## monoclinic Cs3Er2Se6Sm in #12
r2SCAN+rVV10 results
effective mass of holes in the b direction: 0.55 mₑ
a-axis hole mass mh,a: 0.55 mₑ
hole effective mass mh* normal to the (001) plane: 4.0 mₑ

## ScTi2GaC in P4/mmm
r2SCAN results
formation energy: -0.70 eV/atom

## cubic Cu6MnSe8Ta in #216
r2SCAN results
nearest-neighbour Mn–Se distance: 2.35 Å
nearest-neighbour Cu–Se distance: 2.40 Å
nearest-neighbour Ta–Se distance: 2.44 Å

## orthorhombic CaO6Sr2W in #59
r2SCAN + SOC results
energy separation of the spin-split valence bands: 0.00 meV
valence-band spin-splitting coefficient α: 0.00 eV Å
spin-splitting energy ΔE (CB): 0.00 meV
CB spin-splitting coefficient α: 0.00 eV Å